Crystal  Space group  Case  Functional  Remark  Result
2H-aluminium phosphide  -  +1% biaxial strain in the (0001) plane  GFN1-xTB (tight binding)  -  lowest ω_opt(Γ) (< 0 if imaginary) 95.16 cm⁻¹
cobalt monogermanide  Pm-3m  -  DFT (PBE)  -  net spin moment 0.41 μ_B/atom
Ru3Cu  Pmm2  -  PET-OMAD-S (machine-learned potential)  without LO-TO splitting  highest Γ-point phonon frequency 256 cm⁻¹
LaFe3Si2  P6/mmm  -2.4% biaxial strain in the (0001) plane  DFT (PBE)  -  strain component in the direction normal to (0001) 1.798 %